HSE06 with r2SCAN's spin-orbit shift gives the ZrS3/InSe vdW heterojunction a theoretical bandgap of InSe of 2.388 eV and a theoretical bandgap of ZrS3 of 2.013 eV.
r2SCAN meta-GGA predicts that CaSi/Si (001), with W segregation has a γ_int of 0.70 J m⁻².
r2SCAN with HSE06 band edges gives the a-ZrO2–crystalline Nb3Al interface (remark: a learned potential made the glass; doubtful) a p-type Schottky barrier height of 4.072 eV.
r2SCAN meta-GGA predicts that Al in place of Si at the interface of NiSi(101) on Si(111) (0.97×10¹⁴ per cm²) (remark: an idealized interface; this method failed its lab check) has an E_seg (from bulk Si) of -1.48 eV, an E_seg (relative to bulk NiSi) of -0.30 eV and a change in the conduction-band Schottky barrier with dopant segregation (doped − undoped) of 0.02 eV.
HSE06 hybrid DFT predicts that Al in place of Si at the interface of Sc3Si5(11-20) on Si(001) (1.12×10¹⁴ per cm²) (remark: a nearly equal site gives another shift; the reference site may not be converged; an idealized interface; the same calculation in r2SCAN failed its lab check) has an E_seg (from bulk Si) of -1.25 eV, an E_seg (relative to bulk Sc3Si5) of 0.17 eV and an impurity energy in bulk Sc3Si5 relative to bulk silicon of -1.42 eV.
r2SCAN with HSE06 band edges predicts that PdIn/Si (110) (remark: this method failed its lab check) has an n-type Schottky barrier height of 0.60 eV and a p-type Schottky barrier height of 0.51 eV.
r2SCAN+rVV10 with HSE06 band edges predicts that the orthorhombic Bi2SiO5 (100)/orthorhombic MoO3 (100) heterointerface has a valence band offset Ev(Bi2SiO5) − Ev(MoO3) of 2.00 eV.
r2SCAN+rVV10 gives P-6m2 ZrTe(10-11) on P63/mmc MgMoN2(0001) a shortest film–substrate distance of 2.96 Å and an interface dipole (ID) of -0.30 eV.